Calculated properties

BLYP+D3 gives ordered Mg0.75Zn0.25O [Cmmm] a CBM effective mass of 0.31 m_e.

DFT (r2SCAN) predicts that V2MoO8 [P2] has an a-axis lattice constant of 3.655 Å, a b-axis length of 4.073 Å, a cell parameter along the c axis of 9.778 Å, a D_calc of 3.783 g/cm3, a mean nearest-neighbor separation of 1.729 Å and an average distance between Mo and its 5 nearest neighbours of 1.848 Å.

HSE06@PBE gives a neutral vacant S site (site 3 of 3) in ordered BiSbS1.5Te1.5 [Cm] (30-atom cell) a theoretical widest gap in the density of states around EF of 0.458 eV and a theoretical energy gap between occupied and unoccupied states of 0.458 eV.

DFT (PBEsol) predicts that Ga on the Tl site in antiperovskite Y3TlC (1 in 8) has an a-axis lattice constant of 4.855 Å, a mean distance between the dopant and its 12 nearest neighbours of 3.412 Å and a ΔV_atom/V_atom of -0.396 %.

DFT (PBE) gives GaAl5As2P4 [Cm] a volume of 17.2 Å^3/atom.

SevenNet-0 (machine-learned potential) gives the (111) fluorite-type lead fluoride surface (6.9 Å film) a surface energy σ of 0.19 J/m2.

DFT (PBE) gives Ce on the Si site (site 1 of 2) in α-silicon nitride (1 in 12) an a-axis lattice constant of 8.000 Å, a cell parameter along the c axis of 5.741 Å, a mean distance between the dopant and its 4 nearest neighbours of 2.170 Å and a ΔV_atom/V_atom of 5.362 %.

rev-vdW-DF2 predicts that Cr on the Pt site (next to 2 S and 4 Se) in ordered PtS0.5Se1.5 [Pm] (1 in 8) has a density of states within about 0.4 eV of the Fermi energy of 0.217 states/eV per atom, a spin polarization near the Fermi level of 9.13 %, a total spin magnetic moment of the cell of 2.828 μ_B and a maximum spin magnetic moment on a single atom of 2.730 μ_B.

EAM (force field) predicts that the (110) surface of Co2PdNi2 [I4mm] (5.3 Å film) has a surface energy σ of 1.82 J/m2.

Experiment gives TaN (phase not stated) a work function of 4.3 eV (film, approximate, gate metal). DFT (PBE) predicts that the (11-20) tantalum nitride surface [P-6m2] (5.8 Å film) has a work function of 4.38 eV.

DFT (PBE) predicts that MoSi2-type Ti2Zn has a theoretical band gap of 0.00 eV.

PET-OMat-S (machine-learned potential) predicts that MnFeTe2 [P-3m1] (remark: without LO-TO splitting) has a top zone-centre optical mode of 202 1/cm.

As measured, As2Se3 (amorphous) has a density of 4.62 g/cm³ (bulk glass). PBE+D3(BJ) predicts that arsenic triselenide [R-3m] has an a-axis lattice constant of 3.773 Å, a cell parameter along the c axis of 27.18 Å, a D_calc of 5.751 g/cm3, a mean nearest-neighbor separation of 2.659 Å and a mean interlayer distance of 9.060 Å.

DFT (PBEsol) gives the (101) MnFe surface [P4/mmm] (9.9 Å film) (remark: doubtful) a mean nearest-neighbor separation of 2.350 Å, a film thickness (nucleus to nucleus) of 7.795 Å and a minimum interatomic distance of 2.329 Å.

DFT (PBEsol) predicts that the (010) surface of TaWMo [Fmm2] (9.1 Å film) has a work function of 4.76 eV.

DFT (PBEsol) gives the (0001) hcp yttrium surface [P63/mmc] (13.9 Å film) a surface energy σ of 1.11 J/m2.

vdW-DF-C09 gives a neutral vacant C site in LaB4C2 [Amm2] (28-atom cell) a density of states within about 0.4 eV of the Fermi energy of 0.151 states/eV per atom.

MACE-MPA-0 (machine-learned potential) gives Sb on the Sn site (site 2 of 2) in ordered Hf0.5Ti0.5SnS4 [P1] (1 in 4) (remark: doubtful: it includes the strain energy of another functional's geometry) a ΔE_sub of 0.55 eV.

HSE06@PBE predicts that the (110) zinc-blende Si0.5Ge0.5 surface [F-43m] (9.9 Å film, hydrogen-capped) has an E_vac − E_CBM of 3.14 eV.

DFT (PBEsol) gives the (110) Ti2MoAl surface [Fm-3m] (11.1 Å film) a theoretical band gap of 0.00 eV.

optB88-vdW gives Nb on the Ta site in TaVWN3 [P-6] (25% Nb) a density of states within about 0.4 eV of the Fermi energy of 0.569 states/eV per atom.

DFT (PBEsol) gives the (101) HfTaO4 surface [P4/mmm] (8.6 Å film) a density of states within about 0.2 eV of the Fermi energy of 0.694 states/eV per atom.

LAK gives a two-dimensional structure of ordered GeSe0.75Te0.25 [Cmc21] (1 layer) (remark: doubtful) an E_vac − E_CBM of 3.19 eV.

revPBE gives As on the Se site (next to 3 Fe, 1 Ru and 6 Zr) in Zr2RuFeSe2 [R3m] (12.5% As) a theoretical energy gap between occupied and unoccupied states of 0.000 eV.

As measured, Ti5Ge3 (P63/mcm) has a = 7.563, c = 5.228 Å (D8_8). DFT (PBEsol) predicts that Ti5Ge3 [P63/mcm] has an a-axis lattice constant of 7.499 Å and a cell parameter along the c axis of 5.150 Å.

DFT (PBEsol) predicts that As on the Se site in Mg2CdSe2S [Cmc21] (8.33% As) has a total spin magnetic moment of the cell of 0.997 μ_B and a maximum spin magnetic moment on a single atom of 0.289 μ_B.

PET-OMAD-S (machine-learned potential) gives the (0001) Nb3Te4 surface [P63/m] (3.7 Å film) a surface energy σ of 0.63 J/m2.

hybrid DFT (HSE06) gives the (10-10) AlVC2 surface [P63mc] (14.2 Å film) (remark: doubtful: the step to a band edge, which was taken from another method's bands, may not hold here) an ionization energy of 5.43 eV.

hybrid DFT (HSE06) gives ordered Si0.25Ge0.75 [P-4m2] a theoretical band gap of 0.94 eV.

MACE-MPA-0+D3(BJ) (machine-learned potential) gives H5As2PO10 [P-1] a bulk elastic modulus of 30 GPa.

PET-OMAD-S+D3(BJ) (machine-learned potential) predicts that Hf2ZrS6 [C2/m] has a lowest Γ-point phonon frequency excluding acoustic modes (imaginary reported as negative) of 58.87 1/cm.

rigid-ion Morse (force field) gives the (010) ordered Sn0.5Ge0.5O2 surface [Cmmm] (9.8 Å film) a surface energy σ of 1.95 J/m2.